{"formula": "ordered LiTa0.5Nb0.5O3", "sg": "Amm2", "xc": "DFT-PBEsol", "minimum optical phonon frequency ω_min at the Γ point (imaginary modes negative) [cm^-1]": 60.68, "average high-frequency dielectric constant": 3.359, "long-wavelength index of refraction (isotropic average)": 1.833}
{"formula": "Al2FeLaO6", "sg": "I-42m", "xc": "PET-OMat-S (machine-learned potential)", "remark": "not the ground state", "minimum optical phonon frequency ω_min at the Γ point (imaginary modes negative) [cm^-1]": -219.8}
{"formula": "YScAlN3", "sg": "P3m1", "xc": "DFT-PBE", "bulk modulus [GPa]": 190}
{"formula": "O3-NaO2Ti", "xc": "DFT-PBEsol", "formation energy from the elements [eV per atom]": -2.56}